Dy3NiGaSe7 in P63 was studied in DFT (r2SCAN), where its phonon free energy F$_{ph}$(50 K) equals 24 meV/atom, its phonon free energy F$_{ph}$(100 K) equals 19 meV/atom, its phonon free energy F$_{ph}$(200 K) equals -5 meV/atom, its phonon free energy F$_{ph}$(298 K) equals -40 meV/atom, its phonon free energy F$_{ph}$(600 K) equals -192 meV/atom and its phonon free energy F$_{ph}$(1000 K) equals -453 meV/atom.
Within r²SCAN+rVV10, Cs2HfI6 in Fm-3m is found to have a phonon free energy F$_{ph}$(50 K) of 10 meV/atom, a phonon free energy F$_{ph}$(100 K) of -3 meV/atom, a phonon free energy F$_{ph}$(200 K) of -43 meV/atom, a phonon free energy F$_{ph}$(298 K) of -96 meV/atom, a phonon free energy F$_{ph}$(600 K) of -302 meV/atom and a phonon free energy F$_{ph}$(1000 K) of -636 meV/atom.